## Si27C18O45H54 model of organosilicate glass (SiCOH) with a methyl-to-silicon ratio of 2:3, reaction Si-O + NH3 → Si-NH2 + H-O of one molecule with one Si-O bond, product structure, for one Si–O bond (1.64 Å, Si–O–Si angle 130°) chosen for a low-lying TS, with 3 O and 1 C around the attacked Si and 2 Si around the leaving O
r2SCAN+rVV10 results
remark: the glass is a bond-switching model
Bader charge on Si at the site of attack: 3.12 e
Bader effective charge of the departing O atom: -1.51 e
Bader charge q of the N from the incoming molecule: -1.59 e
Bader charge on the transferred H atom: 0.66 e